- Li2ScZr4Se8 (space group C2/m, monoclinic), (11-1) face: r2SCAN meta-GGA surface formation energy 0.5 J m⁻²
- 2H delafossite AuAlO2, (20-21) face: r2SCAN meta-GGA (remark: may be polar) surface formation energy 1.2 J m⁻²
- Hg2PoSe (space group Pmmn, orthorhombic), (012) face: r2SCAN+rVV10 (remark: perhaps lowered by a distortion) surface formation energy 0.0 J m⁻²
- TaNbN2 (space group P-6m2, hexagonal), (20-21) face: r2SCAN meta-GGA surface formation energy 3.0 J m⁻²
- Sc4Hf2Tc3Al3 (space group P-3m1, trigonal), (01-13) face: r2SCAN meta-GGA surface formation energy 1.9 J m⁻²
- Ti4CAs3 (space group P63/mmc, hexagonal), (10-13) face: r2SCAN meta-GGA surface formation energy 1.5 J m⁻²
- La4O (space group Pm-3m, cubic), (221) face: r2SCAN+rVV10 surface formation energy 1.0 J m⁻²
- SO2Cl2 (space group Fdd2), (110) surface: r2SCAN+rVV10 surface formation energy 0.1 J m⁻²
- FeAl (iron monoaluminide) (space group P4/mmm, tetragonal), (210) face: r2SCAN meta-GGA surface formation energy 2.1 J m⁻²
- Zr2GeN4 (space group Fd-3m, cubic), (210) face: r2SCAN meta-GGA surface formation energy 1.4 J m⁻²
- MgAl2GeN4 (space group I-42m, tetragonal), (111) face: r2SCAN meta-GGA (remark: may be polar) surface formation energy 2.6 J m⁻²
- WMoB8 (space group P-6m2), (20-21) surface: r2SCAN meta-GGA surface formation energy 3.0 J m⁻²
- Y2ZrBeB5 (space group P-6m2), (0001) surface: r2SCAN meta-GGA surface formation energy 2.2 J m⁻²
- Mg2TeS (space group Pna21, orthorhombic), (110) face: r2SCAN+rVV10 surface formation energy 0.5 J m⁻²
- CsSrAsSe4 (space group Pnma), (010) surface: r2SCAN+rVV10 surface formation energy 0.3 J m⁻²
- Y4NiRh3BiTe3 (space group R3m), (21-31) surface, no spin: r2SCAN+rVV10 surface formation energy 1.3 J m⁻²